1. RbKPtC2 (space group P3m1): DFT (LDA) computed minimum direct energy gap 1.008 eV
2. MgGeSe2 (space group P63mc): DSH computed minimum direct energy gap 2.805 eV
3. As1 O3 Y1 (space group R3m), cell parameters taken from InAsO3: TASK computed minimum direct energy gap 6.026 eV
4. SrAg2SiSe4 (space group I-42m), on the lattice of BaAg2SiSe4: hybrid DFT (HSE06) computed minimum direct energy gap 2.037 eV
5. Al2 As5 Ga2 In1 (space group Cm), -2.4% (010) biaxial strain: TPSS computed minimum direct energy gap 0.927 eV
6. Na2K2SSe (space group P4mm): GW (G0W0 from r2SCAN) computed minimum direct energy gap 3.353 eV
7. Ge2Si (space group Imm2): hybrid DFT (HSE06) computed minimum direct energy gap 1.649 eV
8. Bi2 Ca2 O7 (space group C2/m): hybrid DFT (HSE06) computed minimum direct energy gap 2.683 eV